According to r2SCAN+rVV10, an F atom (bonded to C; one of 6 alike) of intact adsorbed hexafluoroacetylacetone (enol) on O/TiN(111) (1 ML in bulk-continuation N sites, 1/3 of the O present as OH) (coverage 1.08 per nm²) (remark: an idealized termination; a bond of the surface opens) has a length of the F–C bond of 1.35 Å and a height along the surface normal, measured from the adsorbate-free slab's topmost heavy atom of 3.2 Å. According to r2SCAN+rVV10, an F atom (in C2F3O2; bonded to C; one of 2 alike) of reacted CF3COOH (split into C2F3O2 (on Al) and H (on O)) on clean (0001)-oriented α-Al₂O₃ surface (coverage 0.73 per nm²) (remark: other products may be lower) has a length of the F–C bond of 1.31 Å and a height along the surface normal, measured from the adsorbate-free slab's topmost heavy atom of 2.6 Å.